At the r²SCAN+rVV10 level, the reaction O-H* + O-Hf(OH)3* → (O)2Hf(OH)2* + H2O (condensation; following O-H* + HfCl4 → O-HfCl3* + HCl and then O-HfCl3* + H2O → O-HfCl2(OH)* + HCl and then O-HfCl2(OH)* + H2O → O-HfCl(OH)2* + HCl and then O-HfCl(OH)2* + H2O → O-Hf(OH)3* + HCl; the grafted Hf is bonded to two O and one OH of the surface) on hydroxylated m-HfO2(-111), OH_t = 2.3 nm⁻² and OH_br = 2.3 nm⁻² (t = terminal, br = bridging) (periodic surface cell, 1.31 nm²) shows a Bader charge of the reacting H atom at the transition state of 0.62 e.

At the r²SCAN+rVV10 level, the reaction O-H* + Hf(OiPr)4 → O-Hf(OiPr)3* + iPrOH (Hf(OiPr)4 = tetraisopropoxohafnium) on a-SiO2 with an OH site density of 4.1 sites/nm² (simulation cell cross-section 1.45 nm²) (remark: one patch of a glass that a learned potential made; the slab has a lower form) shows a Bader charge of the reacting H atom at the transition state of 0.63 e and a Bader charge of the reacting Hf atom at the transition state of 2.65 e.

At the r²SCAN+rVV10 level, the reaction O-H* + Hf(NMe2)4 → O-Hf(NMe2)3* + HNMe2 (Hf(NMe2)4 = tetrakis(dimethylamido)hafnium) at a full inhibitor layer of bis(dimethylamino)dimethylsilane (bound by SiMe2(NMe2)2 + H* → SiC4H12N* + C2H7N; 2.0 per nm²), less one molecule per cell, on a-TiO2 with an OH site density of 4.1 sites/nm² (simulation cell cross-section 1.46 nm²) (remark: an unconfirmed saddle; one patch of a glass that a learned potential made) shows a Bader charge of the reacting H atom at the transition state of 0.61 e, a Bader charge of the reacting Hf atom at the transition state of 2.46 e and a Bader charge of the reacting N atom at the transition state of -1.25 e.

According to r²SCAN+rVV10, the reaction O-H* + MoOCl4 → O-MoCl4(OH)* on a-Ta2O5 with an OH site density of 4.7 sites/nm² (simulation cell cross-section 1.27 nm²) (remark: one patch of a glass that a learned potential made; the slab has a lower form) has a Bader charge of the reacting H atom at the transition state of 0.64 e and a Bader charge of the reacting Mo atom at the transition state of 2.56 e.

At the r²SCAN+rVV10 level, the reaction N-H* + HfCp(NMe2)3 → N-Hf(C5H5)(NMe2)2* + HNMe2 (HfCp(NMe2)3 = (cyclopentadienyl)tris(dimethylamido)hafnium) at a full inhibitor layer of hexafluoroacetylacetone (enol) (bound by Hhfac + NH2* → C5HO2F6* + NH3; 1.7 per nm²) on amorphous Si3N4 with 4.3 NH2 and 4.3 NH per nm² (1.16 nm² cell) (remark: an unconfirmed saddle; one patch of a glass that a learned potential made; the slab has a lower form) shows a Bader charge of the reacting H atom at the transition state of 0.43 e and a Bader charge of the reacting Hf atom at the transition state of 2.37 e.

According to r²SCAN+rVV10, the reaction SiH4(g) → SiH3* + H* (dissociative adsorption) at two neighbouring atoms of a step's edge (bare Si and bare Si) on H-precovered 4H-SiC(000-1) surface with bilayer steps, bare only where the reaction needs open sites (periodic surface cell, 2.62 nm²) (remark: its electronic state is in doubt) has a Bader charge of the reacting H atom at the transition state of -0.68 e.

At the r²SCAN+rVV10 level, the etch step *NH2 + *NH → *N + NH3(g) (NH3 forming from NH2 and a neighbouring NH; once the site has reacted with 3 HCl) on bare TiN(100) (1.16 nm² cell) (remark: the saddle covers only a later part of the step) shows a Bader charge of the reacting H atom at the transition state of 0.46 e.

According to r²SCAN+rVV10, the reaction MoCp2H2 → MoH(C5H5)2* + H* (MoCp2H2 = bis(cyclopentadienyl)dihydridomolybdenum) at a full inhibitor layer of acetic acid (bound by AcOH → C2H3O* + O* + ½ H2; 3.9 per nm²) on clean (110) surface of molybdenum (simulation cell cross-section 1.54 nm²) (remark: a spectator ligand has slipped on or left its metal) has a Bader charge of the reacting H atom at the transition state of -0.43 e.

According to r²SCAN+rVV10, the reaction O-H* + HfCpCl3 → O-HfCl3* + CpH (HfCpCl3 = trichloro(cyclopentadienyl)hafnium) on amorphous WO3 with 4.1 OH/nm² (model of the native oxide on W) (simulation cell cross-section 1.46 nm²) (remark: one patch of a glass that a learned potential made) has a Bader charge of the reacting H atom at the transition state of 0.41 e and a Bader charge of the reacting Hf atom at the transition state of 2.50 e.